Computed values

Compound & Symmetry & Case & Theory & Remark & Result \\
\hline
reaction CHF$_2$(g) → CHF(g) + F(g) & - & - & ωB97M-V//ωB97X-D3(BJ) & not checked against measurements & bond dissociation energy at 0 K 4.79 eV \\
hydrogen atom transfer from adsorbed AlH(N(CH$_3$)$_3$) to the Cu(111) surface leaving adsorbed Al(N(CH$_3$)$_3$) & - & - & rev-vdW-DF2 & - & Al-H distance in the transition state (breaking bond) 1.89 Å; magnitude of the transition state's imaginary frequency (rigid slab) 179 cm-1; net Bader charge on the adsorbate in the transition state 1.04 e; zero-point correction to the forward barrier -0.05 eV \\
4H-SiC & P63mc & interstitial H next to interstitial N, 4H polytype, charge +1, spin 1/2, about Cs symmetry, nucleus: C with 4 Si at 1.85 to 1.91 Å, 3.73 Å from the atom with the most spin, mean of 2 alike & HSE06 & - & principal ¹³C hyperfine value (smallest in size) 11.6 MHz; principal ¹³C hyperfine value (middle in size) 11.7 MHz; principal ¹³C hyperfine value (largest in size) 25.3 MHz; core-polarization part of the isotropic ¹³C hyperfine coupling -4.61 MHz \\
C impurity at the Ru(0001)/Ti(0001) CSL interface & - & 1 solute per 1.01 nm², 16:13 surface unit cell match, twist angle 13.9°, Ti strain 2.2% and 2.2% & r2SCAN & not checked against measurements; an idealized interface, with no sites tried inside the Ti; a lower, rearranged form isn't counted; the conductor would break within itself first & free-surface segregation energy from an interstitial site in bulk Ru (negative if bound) (solute on the Ti fracture surface) -2.46 eV \\